First-principles data

1. gaseous SiCl2(CO), name: carbonyldichlorosilicon: binary-encounter-Bethe (BEB) theory on G0W0 levels//ωB97X-D3(BJ) (remark: not checked against measurements) ⟨σ_ion v⟩ for Maxwellian electrons at kT_e = 2 eV 3.3e-16 m³/s, ⟨σ_ion v⟩ for Maxwellian electrons at kT_e = 3 eV 2.8e-15 m³/s, ⟨σ_ion v⟩ for Maxwellian electrons at kT_e = 5 eV 1.8e-14 m³/s, ⟨σ_ion v⟩ for Maxwellian electrons at kT_e = 10 eV 9.4e-14 m³/s
2. gaseous Y(EtCp)2, name: bis(ethylcyclopentadienyl)yttrium: binary-encounter-Bethe (BEB) theory on G0W0 levels//ωB97X-D3(BJ) (remark: not checked against measurements) ⟨σ_ion v⟩ for Maxwellian electrons at kT_e = 2 eV 5.7e-15 m³/s, ⟨σ_ion v⟩ for Maxwellian electrons at kT_e = 3 eV 2.2e-14 m³/s, ⟨σ_ion v⟩ for Maxwellian electrons at kT_e = 5 eV 8.9e-14 m³/s, ⟨σ_ion v⟩ for Maxwellian electrons at kT_e = 10 eV 3.5e-13 m³/s
3. gaseous Cu(acac)(OH2), name: (acetylacetonato)(aqua)copper: binary-encounter-Bethe (BEB) theory on Hartree-Fock orbitals with an ωB97M-V threshold (remark: not checked against measurements; its ionization threshold is unsure) ⟨σ_ion v⟩ for Maxwellian electrons at kT_e = 2 eV 5.8e-16 m³/s, ⟨σ_ion v⟩ for Maxwellian electrons at kT_e = 3 eV 3.7e-15 m³/s
4. gaseous Ga(AsH3), name: (arsine)gallium: binary-encounter-Bethe (BEB) theory on G0W0 levels//ωB97X-D3(BJ) (remark: not checked against measurements) ⟨σ_ion v⟩ for Maxwellian electrons at kT_e = 2 eV 2.6e-15 m³/s, ⟨σ_ion v⟩ for Maxwellian electrons at kT_e = 3 eV 9.6e-15 m³/s, ⟨σ_ion v⟩ for Maxwellian electrons at kT_e = 5 eV 3.3e-14 m³/s, ⟨σ_ion v⟩ for Maxwellian electrons at kT_e = 10 eV 1.1e-13 m³/s
5. gaseous SiMe2(iPr), name: isopropyldimethylsilicon: binary-encounter-Bethe (BEB) theory on G0W0 levels//ωB97X-D3(BJ) (remark: not checked against measurements) ⟨σ_ion v⟩ for Maxwellian electrons at kT_e = 2 eV 7.4e-16 m³/s, ⟨σ_ion v⟩ for Maxwellian electrons at kT_e = 3 eV 4.9e-15 m³/s, ⟨σ_ion v⟩ for Maxwellian electrons at kT_e = 5 eV 2.9e-14 m³/s, ⟨σ_ion v⟩ for Maxwellian electrons at kT_e = 10 eV 1.4e-13 m³/s
6. gaseous GaH2(NMe2), name: (dimethylamido)dihydridogallium: binary-encounter-Bethe (BEB) theory on G0W0 levels//ωB97X-D3(BJ) (remark: not checked against measurements) ⟨σ_ion v⟩ for Maxwellian electrons at kT_e = 2 eV 3.9e-16 m³/s, ⟨σ_ion v⟩ for Maxwellian electrons at kT_e = 3 eV 2.9e-15 m³/s, ⟨σ_ion v⟩ for Maxwellian electrons at kT_e = 5 eV 1.7e-14 m³/s, ⟨σ_ion v⟩ for Maxwellian electrons at kT_e = 10 eV 8.8e-14 m³/s
7. gaseous RuF3(NH2), name: amidotrifluororuthenium: binary-encounter-Bethe (BEB) theory on Hartree-Fock orbitals with an ωB97M-V threshold (remark: not checked against measurements; its ionization threshold is unsure; a ground state's spin is unsure) ⟨σ_ion v⟩ for Maxwellian electrons at kT_e = 2 eV 5.4e-17 m³/s, ⟨σ_ion v⟩ for Maxwellian electrons at kT_e = 3 eV 6.3e-16 m³/s
8. gaseous SnF2Cl, name: chlorodifluorotin: binary-encounter-Bethe (BEB) theory on G0W0 levels//ωB97X-D3(BJ) (remark: not checked against measurements) ⟨σ_ion v⟩ for Maxwellian electrons at kT_e = 2 eV 9.8e-17 m³/s, ⟨σ_ion v⟩ for Maxwellian electrons at kT_e = 3 eV 1.1e-15 m³/s, ⟨σ_ion v⟩ for Maxwellian electrons at kT_e = 5 eV 8.8e-15 m³/s, ⟨σ_ion v⟩ for Maxwellian electrons at kT_e = 10 eV 5.3e-14 m³/s